Computed values

gaseous Si(O)HBr, name: bromohydridooxosilicon by ωB97M-V//ωB97X-D3(BJ) (remark: not checked against measurements) -> EA_vert 0.15 eV, adiabatic electron affinity Eea 1.34 eV, VDE of the anion 2.45 eV
interstitial H in amorphous In-Ga-Zn oxide (In:Ga:Zn = 3:1:2), mean over sites by DD-PBE0 (remark: a learned potential made the glass; not checked against measurements; leaves out levels buried in the valence band, so may be too shallow; some of its traps are shallow in r2SCAN, and may ionise in a larger cell) -> filled Kohn-Sham defect level relative to the conduction band minimum (charge -1, as a hydroxyl beside two trapped electrons) -1.27 eV
slab model of the orthorhombic Pbcn ZrO₂ (110) surface (free-standing, 4 cation layers), Miller indices referred to a 5.0 × 5.6 × 5.2 Å cell, 3 H₂O adsorbed per 39 Å² surface cell on each side by r2SCAN on r2SCAN+rVV10 geometries (remark: not checked against measurements) -> energy of the parent bulk crystal relative to the bulk monoclinic (P21/c) phase 125.9 meV per cation
gas-phase dissociation SnH3(SMe)⁻ → SnH2(SMe) + H⁻ by ωB97M-V//ωB97X-D3(BJ) (remark: not checked against measurements) -> 0 K dissociation energy 2.50 eV
gas-phase reaction RuCp(allyl)(CO) → RuCp(CO) + allyl by r2SCAN-D4//PBE0-D3(BJ) (remark: not checked against measurements) -> bond strength as the dissociation enthalpy at T = 298 K 339.8 kJ mol⁻¹
O-O dimer formed by self-trapped holes (peroxide, defect charge +2) in an amorphous oxide with cation ratio In:Ga:Zn = 1:3:2, charge +2, as a peroxide ion, with O bonded to Zn at 1.96 Å, In at 2.19 Å, and O bonded to Ga at 1.96 Å, Zn at 2.28 Å, In at 2.30 Å by r2SCAN meta-GGA (remark: a learned potential made the glass; the holes would rather be in the valence band) -> bond length d(O-O) 1.485 Å, harmonic wavenumber of the highest localised defect vibration (host immobilised) 854 cm⁻¹, average Bader effective charge of the O in question -0.70 e
an isolated pair of neutral Cu and Pd atoms, lowest electronic state found, the interaction energy over the bare nuclei's repulsion by scalar-relativistic r2SCAN (remark: not checked against measurements) -> screening function at an interatomic distance of 2.2 Å -0.000220
[Ga(OH)(H₂O)₅]2+ in water, octahedral coordination, spin singlet by B3LYP-D4/C-PCM with no outer waters -> O-H bond distance (most positive H) 0.974 Å, zero-point energy 364.4 kJ mol⁻¹, CN(Ga) 6
the gas-phase dissociation GaCl2(OiPr)⁺ → GaCl2⁺ + OiPr by ωB97M-V//ωB97X-D3(BJ) (remark: not checked against measurements; the ion is at best metastable) -> 0 K dissociation energy 2.18 eV
MgCl2(10-14), reaction Mg(NH2)* + Cl* → Mg vacancy + MgCl(NH2)(g) at a top Mg atom (originally bonded to 5 Cl), 1.56 nm² cell by rev-vdW-DF2//r2SCAN+rVV10 (remark: not checked against measurements) -> energy cost of releasing the etch product from the surface into the gas phase 3.57 eV
gas-phase negative ion formation via e⁻ + N₂O → NO⁻ + N, parent molecule: nitrous oxide by B2GP-PLYP-D3(BJ)//ωB97X-D3(BJ) (remark: not checked against measurements) -> thermochemical threshold at 0 K 4.89 eV
MoSi₂(s) formation via MoF₅(g) + 13/4 SiH₃Cl(g) → MoSi₂(s) + 5/4 SiF₄(g) + 13/4 H₂(g) + 13/4 HCl(g) by CCSD(T) with measured sublimation enthalpies and rev-vdW-DF2's formation energy of the solid -> enthalpy change of the reaction at 298 K -7.52 eV
pristine Mo(110), reaction EtSH → C2H5S* + H* (by C-H scission; EtSH = ethanethiol), 10 Pa gas pressure, 1.12 nm² cell by transition-state theory on r2SCAN+rVV10 (remark: this method missed its lab check on sticking probabilities; with estimated vibrations) -> log10(ν / s⁻¹) of the reaction out of the adsorbed state at 250 °C 13.3, log10 of the forward rate constant from the adsorbed state (s⁻¹) at 250 °C 6.9
one Y atom on a perfect, vacancy-free 1T-PtS₂ ML sheet (freestanding), at the lowest-energy site by r2SCAN+rVV10 -> normal distance to the central plane of the 2D layer 0.82 Å, Bader charge on the Y atom 1.96 e, Hirshfeld atomic spin moment, Y 0.01 μ_B, total spin magnetic moment 1 μ_B, nearest-neighbor Y–S distance 2.58 Å, nearest-neighbor Y–Pt distance 2.62 Å
bixbyite In2O3 (space group Ia-3), N on O's site next to a vacancy of In, charge +2, C1 symmetry, atom: the defect's N, with 2 O as neighbours by r2SCAN meta-GGA (remark: the defect has a further local mode, which wasn't calculated) -> on-site force constant along the stiffest axis (all other atoms fixed) 52.5 eV/Å², on-site IFC (intermediate axis, other atoms fixed) 48.4 eV/Å², lowest eigenvalue of the single-atom Hessian (all other atoms frozen) 2.14 eV/Å²
alpha-quartz silicon(IV) oxide, Al_{Si}-Fᵢ pair, charge -1, spin 1/2, about C1 symmetry, nucleus: Si with 4 O at 1.59 to 1.62 Å, 3.14 Å from the atom with the most spin by HSE06 hybrid DFT -> N↑ − N↓ in the atom's Voronoi cell -0.001 electrons